HfO2: monoclinic HfO2 with 2 C and 2 F added, and 2 O removed, structure b25f2f | PBEsol | energy change from the start: -1.03 eV
rhombohedral Bi₂HgTe₄ (space group R-3m) | vdW-DF3-opt2 | formation energy from the elements: -0.15 eV/atom